Computed values

| Compound | Space group | Theory | Result |
|---|---|---|---|
| V$_2$IrSi$_2$ | P4/mbm | r²SCAN | electric field gradient V$_{zz}$ at Ir 7.71 ×10²¹ V/m²; Ir quadrupolar asymmetry parameter η$_Q$ 0.00 |
| K$_4$CdBr$_6$ | R$\bar{3}$c | r2SCAN+rVV10 and r2SCAN | Fröhlich coupling constant α for holes 7.72 |